Calculated properties

gamma-yttrium disilicate by DFT-r2SCAN => net magnetization 0.00 Bohr magnetons per atom
trigonal Zn35VO36 in P3m1 by DFT-r2SCAN (remark: the magnetic order is undecided) => net magnetization 0.03 Bohr magnetons per atom
CoAl4 in Cmmm by DFT-r2SCAN => net magnetization 0.00 Bohr magnetons per atom
hexagonal Ba3Pt2Sb3 in P-62m by DFT-r2SCAN => net magnetization 0.00 Bohr magnetons per atom
Fe2AlO6 in P321 by DFT-r2SCAN (remark: the magnetic order is undecided) => net magnetization 0.11 Bohr magnetons per atom
tetragonal PrMnSi in P4/nmm by DFT-r2SCAN (remark: 4f moments left out) => net magnetization 0.00 Bohr magnetons per atom
Y3Ni6Sn5 in Immm by DFT-r2SCAN => net magnetization 0.00 Bohr magnetons per atom
tetragonal MgZnSi2As4 in I-4 by DFT-r2SCAN => net magnetization 0.00 Bohr magnetons per atom
AuIn2 in Fm-3m by r²SCAN+rVV10 => net magnetization 0.00 Bohr magnetons per atom
rhombohedral Ba24Sr7ZnO32 in R3m by r²SCAN0 => net magnetization 0.00 Bohr magnetons per atom
monoclinic PbNb15N20 in Cm by DFT-r2SCAN => net magnetization 0.00 Bohr magnetons per atom
orthorhombic Ho3NiSi2 in Pnma by DFT-r2SCAN (remark: 4f moments left out; the magnetic order is undecided) => net magnetization 0.13 Bohr magnetons per atom
trigonal HfZr2C3 in P-3m1 by DFT-r2SCAN => net magnetization 0.00 Bohr magnetons per atom
1T-nickel ditelluride by rev-vdW-DF2 => net magnetization 0.00 Bohr magnetons per atom
tetragonal Pd2Ge in I4/mmm by DFT-r2SCAN => net magnetization 0.00 Bohr magnetons per atom
orthorhombic VAl in Cmmm by DFT-r2SCAN => net magnetization 0.00 Bohr magnetons per atom
triclinic Mg7In8MoF40 in P-1 by r²SCAN0 (remark: the magnetic order is undecided) => net magnetization 0.06 Bohr magnetons per atom
cubic Ti6PdZn in Pm-3 by DFT-r2SCAN => net magnetization 0.00 Bohr magnetons per atom
orthorhombic Zr6O2N in Pnnm by DFT-r2SCAN => net magnetization 0.00 Bohr magnetons per atom
rhombohedral Th2C in R-3m by vdW-DF3-opt2 => net magnetization 0.00 Bohr magnetons per atom
cubic CaRh in Pm-3m by DFT-r2SCAN => net magnetization 0.00 Bohr magnetons per atom
trigonal palladium metaarsenate (PdAs2O6) in P-31m by DFT-HSE06 => net magnetization 0.00 Bohr magnetons per atom
trigonal Ca2RhZn6 in P-3m1 by DFT-r2SCAN => net magnetization 0.00 Bohr magnetons per atom
monoclinic tin(II) hydrogen phosphate (SnHPO4) in P2_1/c by r²SCAN+rVV10 => net magnetization 0.00 Bohr magnetons per atom